DFT results

1. C in place of one Ti atom 5.1 Å below the Si/Ti-terminated TiSi(210) surface, axes b < c < a, C relaxes off the site: BEEF-vdW on rescaled rev-vdW-DF2 geometries (remark: the same calculation in rev-vdW-DF2 missed its lab check on pure metals) substitutional defect formation energy (μ_C from gaseous CH<sub>4</sub> minus 2 H<sub>2</sub>, μ_Ti from bulk solid Ti) 5.75 eV
2. single Ti-for-Ta substitution 3.3 Å deep in the N-terminated ε-TaN(10-11) slab: BEEF-vdW on rescaled rev-vdW-DF2 geometries (remark: the same calculation in rev-vdW-DF2 missed its lab check on pure metals) reaction energy ΔE for host + Ti(s) → Ti-substituted host + Ta(s) -0.71 eV
3. one boron atom replacing a host atom 4.0 Å beneath the (111) face of ferromagnetic nickel: BEEF-vdW on rescaled rev-vdW-DF2 geometries (remark: the same calculation in rev-vdW-DF2 missed its lab check on pure metals) substitution energy of B for Ni (B referenced to gas-phase BH<sub>3</sub> minus 3/2 H<sub>2</sub>, Ni to ferromagnetic bulk Ni) -0.06 eV
4. Rh in place of one Co atom 4.3 Å below the Co/Si-terminated CoSi(100) surface: RPBE on rescaled rev-vdW-DF2 geometries (remark: the same calculation in rev-vdW-DF2 missed its lab check on pure metals; the clean slab may be magnetic) substitution energy ΔE<sub>sub</sub> (Rh source: solid Rh, Co sink: bulk ferromagnetic Co) -0.12 eV
5. Mg_Mo in Mo(111) (site depth 2.5 Å): RPBE on rescaled rev-vdW-DF2 geometries (remark: the same calculation in rev-vdW-DF2 missed its lab check on pure metals) reaction energy ΔE for host + Mg(s) → Mg-substituted host + Mo(s) 1.29 eV, segregation energy E<sub>seg</sub> with respect to the same type of site at a depth of 5.2 Å (negative if this site is favoured) -0.01 eV
6. Nb_Si in C54-TiSi<sub>2</sub>(131) (Si/Ti termination, site depth 4.6 Å), axes a < b < c: BEEF-vdW on rescaled rev-vdW-DF2 geometries (remark: the same calculation in rev-vdW-DF2 missed its lab check on pure metals) reaction energy ΔE for host + Nb(s) → Nb-substituted host + Si(s) 1.48 eV
7. Ir_Al in NiAl(100) (Al termination, depth 2.9 Å): r2SCAN+rVV10 on rescaled rev-vdW-DF2 geometries (remark: the same calculation in rev-vdW-DF2 missed its lab check on pure metals; the clean slab may be magnetic) reaction energy ΔE for host + Ir(s) → Ir-substituted host + Al(s) 0.88 eV
8. CoSi<sub>2</sub>(110) slab with one As atom substituted at the Si site 3.8 Å below its Co/Si-terminated surface: rev-vdW-DF2 (remark: this method missed its lab check on pure metals) substitution energy of As for Si (As referenced to gas-phase AsH<sub>3</sub> minus 3/2 H<sub>2</sub>, Si to solid Si) -0.01 eV